Compound	Symmetry	System	Functional	Remark	Result
Li-Si co-doped wurtzite GaN with 2.08% Li and 4.17% Si on the cation sites	-	zero pressure, one Ga$_{45}$Si$_{2}$LiN$_{48}$ SQS	GGA-PBEsol	not checked against measurements	a-axis lattice constant 3.173 Å; lattice parameter c 5.169 Å
IGZO	P2/m, monoclinic	oxygen self-interstitial, ordered cation arrangement, net magnetization 0 μB (q = +2), 1 μB (q = +1)	DD-r²SCAN	one vibration describes it poorly; such values missed their lab check	effective phonon frequency ħΩ for charge state +2 in the +2/+1 configuration coordinate diagram 43 meV; effective phonon frequency ħΩ for charge state +1 in the +2/+1 configuration coordinate diagram 29 meV
hydrogenated amorphous silicon carbonitride (SiCN:H) with 39% H (modelled as Si36N22C28H54)	-	reaction Si-H + HBr → Si-Br + H2 of one molecule with one Si-H bond, at one 1.49 Å bond picked as typical, with the attacked Si bonded to 2 H and 2 C, and the leaving H to 1 Si, in the product	r²SCAN+rVV10	the glass is a bond-switching model	Bader charge on the attacked Si atom 2.70 e; Bader charge of the bromine from the molecule -0.70 e
Al2Lu	Fd-3m	Al vacancy	PBEsol + transition-state theory with r²SCAN vibrations	the same calculation in r2SCAN missed its lab check on diffusion in compounds	log10 of the defect diffusion coefficient in cm²/s at 300 °C -8.1
bond cleavage in MoOBr$_{3}$* yielding MoBr$_{3}$* and O* on the Mo/N-terminated (001) facet of β-phase Mo$_{2}$N	-	-	harmonic transition-state theory on optB88-vdW//rev-vdW-DF2	the same calculation in rev-vdW-DF2 missed its lab check on barriers; a much lower path may exist; a reactant or product has no intact minimum	lg(k$_{fwd}$/s⁻¹) at 200 °C -0.7; lg(k$_{fwd}$/s⁻¹) at 300 °C 1.8; lg(k$_{fwd}$/s⁻¹) at 400 °C 3.5
AlN(0001)-(2×2)-Al_ad, clean surface	-	reaction GeH4(g) → GeH3* + H* (dissociative adsorption; GeH3 goes to the Al rest atom and H to the Al adatom) at an adatom and the nearest rest atom (bare Al and bare Al), 1.00 nm² supercell	r²SCAN+rVV10	this method missed its lab check on barriers; one fragment hasn't reached its own site; other bonds change too; the product isn't quite the equation's	reverse barrier height E$_{b}$,rev 1.41 eV
reaction RhCp(CO)2* → RhCp(CO)* + CO* on Rh(111)	-	-	rev-vdW-DF2	it probably has a faster way to split	Rh-C separation at the saddle point for the dissociating bond 2.53 Å; imaginary frequency of the transition state (magnitude, rigid slab) 106 cm⁻¹; total net Bader charge of the adsorbed species in the TS geometry -0.03 e; zero-point vibrational energy correction to the forward reaction barrier -0.01 eV
the aqueous cleavage of the Si-O bond of Si(OH)3-OSiH3 (a cluster model of SiO2) by acid hydrolysis with H3O⁺	-	1 further explicit water, etchant at 1 mol/L, associative path	DLPNO-CCSD(T)/CBS//B3LYP-D4 plus ωB97M-V/SMD solvation	this method missed its lab check; the change with temperature is unreliable; with so few waters the separated reactants lie too high, so the etchant seems too reactive	log10 of the reaction rate per bond in 1/s from the Eyring equation at 80 °C with 1 M etchant -0.1; log10 of the reaction rate per bond in 1/s from the Eyring equation at 160 °C with 1 M etchant 0.9